Compound	Space group	Method	Density of states within about 0.2 eV of the Fermi level [states/eV per atom]
Sn2GaSbS5	R3m	rVV10	0.201